Task: estimate the r2SCAN result for a P(Si)-Cl(C) pair in 4H-silicon carbide (polytype 4H, total charge Q = +2, local symmetry Cs).
Answer: mean P–C distance (defect P to 3 C neighbours) 1.806 Å and total spin magnetic moment 0 μB